{"compound": "α-cristobalite SiO₂(101) with a single-silanol surface concentration of 4.9 × 10¹⁴ cm⁻²", "system": "reaction O-Ge(OEt)3* + Te(SiMe3)2 → O-Ge(OEt)2(Te(SiMe3))* + SiMe3(OEt) (ligand swap with a co-reactant; following O-H* + Ge(OEt)4 → O-Ge(OEt)3* + EtOH; the grafted Ge is bonded to one O of the surface), periodic cell with a 1.63 nm² cross section", "method": "HSE06-D3(BJ)//r2SCAN+rVV10", "theoretical gap of the thin slab with its surface states (before the step) [eV]": 7.05, "highest occupied level of the slab (before the step, relative to vacuum) [eV]": -8.11, "lowest unoccupied level of the slab (before the step, relative to vacuum) [eV]": -1.06, "theoretical gap of the thin slab with its surface states (at the transition state) [eV]": 4.52, "theoretical gap of the thin slab with its surface states (after the step, with any gaseous product gone) [eV]": 4.72, "highest occupied level of the slab (after the step, with any gaseous product gone, relative to vacuum) [eV]": -6.03}